Calculated properties

At the ωB97M-V/SMD//B3LYP-D4 level, the second transition state for In–N bond cleavage in the InN cluster model InCl$_{2}$(H$_{2}$O)-NHIn(OH)$_{2}$(H$_{2}$O) by HF and H$_{3}$O⁺ in aqueous solution (3 further explicit waters, etchant at 1 mol/L, its parts already together, a path on which the metal first binds the new group; at this point: In-N breaks and H transfer) shows a In-N Wiberg bond order (bond to the leaving group) of 0.11, an intrinsic atomic orbital charge on the central In of 1.34 e and an intrinsic atomic orbital charge on the leaving N of -1.01 e.